Computed values

Calculations on CsLaO2 [R-3m] with SG4 yield a volume of 20.6 Å³/atom.